Q: What does r²SCAN give for Cl interstitial migration in pentatitanium trisilicide [P6₃/mcm] (highest-energy transition state of 3D migration, Cl with 6 Ti and 2 Si neighbors, host Si off-site) (remark: rough, from a coarse k-mesh)?
A: The relaxation volume ΔV_rel is 20.4 Å^3.

Task: estimate the LAK on r2SCAN geometries result for an O atom (bonded to 3 Ga; 3.70 Å from the defect) at interstitial H (charge +1; as a hydroxyl; nearest metals Ga at 2.4 Å, Ga at 2.5 Å, Ga at 2.5 Å, Zn at 3.0 Å and Ga at 3.1 Å) in Ga-Zn-O in the amorphous phase (Ga:Zn at. ratio 5:1) (remark: such values missed their lab check; a learned potential made the glass).
Answer: oxygen-17 quadrupolar coupling C_Q 5.66 MHz

Task: estimate the rev-vdW-DF2 result for an ordered monolayer of the carboxylic acid C5H10O2 (R-COOH → RCOO* + H*, R = butyl, H* on a surface anion) on bare hex-La₂O₃(0001) (remark: not checked against measurements; a small difference, which magnifies errors; at one density or more, includes a rearrangement of the surface).
Answer: ΔE_rxn per additional molecule for a coverage change from 2.99 to 3.74 nm⁻² (exothermic if negative) -2.5 eV and ΔE_rxn per additional molecule for a coverage change from 3.74 to 4.99 nm⁻² (exothermic if negative) -1.7 eV

Task: estimate the HSE result for extra Cu atom at an interstitial site near the amorphous Al₂O₃/amorphous InGa₃Zn₂O₈ interface (1.0 Å inside a-InGa₃Zn₂O₈ from interface 2, O coordination number 4 (q = +3) and 2 (q = +1)) (remark: one site in one model; the glass itself may hold the carrier; includes a wider rearrangement of the stack; the defect moves or rebonds away from this site; not converged with the cell's size).
Answer: defect level (+2/+1) above EV of a-Al₂O₃ 2.24 eV and thermodynamic transition level (+2/+1), energy below the conduction band minimum of amorphous Al₂O₃ 3.20 eV